Compound & Symmetry & Case & Method & Remark & Surface energy [J/m2] \\
\hline
tetragonal Ti$_{2}$ZnIn & P4/mmm, #123 & (001) facet & DFT-PBEsol & - & 1.96 \\
CsAuCl4 & C2/c & (11-3) surface & r2SCAN+rVV10 & - & 0.19 \\
hexagonal Sc$_{2}$Fe$_{3}$Si & P6$_{3}$/mmc, #194 & (10$\bar{1}$3) facet & DFT-r2SCAN & - & 2.07 \\
orthorhombic Ag$_{5}$Al$_{3}$ & Amm2, #38 & (122) facet & DFT-r2SCAN & - & 1.01 \\
monoclinic Mg$_{2}$HgZn$_{2}$Se$_{5}$ & C2, #5 & (42$\bar{3}$) facet & DFT-r2SCAN & - & 0.42 \\
monoclinic AgGe$_{2}$As$_{3}$ & Cc, #9 & (11$\bar{1}$) facet & DFT-r2SCAN & - & 0.46 \\
trigonal Ca$_{3}$Au$_{2}$Bi & P$\bar{3}$m1, #164 & (01$\bar{1}$3) facet & r2SCAN+rVV10 & - & 0.72 \\
cubic CaIn & Pm$\bar{3}$m, #221 & (110) facet & r2SCAN+rVV10 & - & 0.81 \\
L12 Fe$_{3}$Ge & - & (110) facet & DFT-r2SCAN & - & 2.06 \\
trigonal ditantalum nitride & P$\bar{3}$m1, #164 & (0001) facet & DFT-r2SCAN & - & 2.35 \\
orthorhombic TiMo$_{3}$ & Immm, #71 & (112) facet & DFT-r2SCAN & - & 2.78 \\
orthorhombic YCrGeO$_{5}$ & Pbam, #55 & (010) facet & r2SCAN+U & may be polar & 1.74 \\